Formula  Case  Functional  Remark  Result
SiOCH, modeled as methylated amorphous SiO2 with 2.8 Si-CH3 and 1.4 OH per nm²  tetrakis(dimethylamido)zirconium adsorbed, simulation cell cross-section 1.45 nm²  transition-state theory on optB88-vdW//r²SCAN+rVV10  not checked against measurements; one patch of a glass that a learned potential made; the slab may have a lower form  Arrhenius desorption activation energy of the intact molecule at 250 °C 1.26 eV; log10 k_des (k_des in s⁻¹) for desorption of the intact molecule at 150 °C 7.2; log10 k_des (k_des in s⁻¹) for desorption of the intact molecule at 250 °C 10.1; log10 k_des (k_des in s⁻¹) for desorption of the intact molecule at 350 °C 12.1
amorphous phase of InGaZnO4 (270 K/ps quench)  In atom (bonded to 6 O at 2.10 to 2.57 Å), pristine, quenched model 6  r²SCAN with semicore states  such values missed their lab check, which had only other elements; a learned potential made the glass  ¹¹⁵In quadrupolar coupling constant C_Q 170 MHz
bare ruthenium(0001)  reaction butanal → C4H7O* + H* (by C-H scission), 1.01 nm² supercell, gas pressure 10 Pa  transition-state theory on rev-vdW-DF2//r²SCAN+rVV10  this method missed its lab check on sticking probabilities; assumes that the H is carried off  log10 of the net rate per site in s⁻¹ at 150 °C, ignoring competing reactions 4.5; log10 of the net rate per site in s⁻¹ at 250 °C, ignoring competing reactions 4.4; log10 of the net rate per site in s⁻¹ at 350 °C, ignoring competing reactions 4.4; log10 of the net rate per site in s⁻¹ at 450 °C, ignoring competing reactions 4.4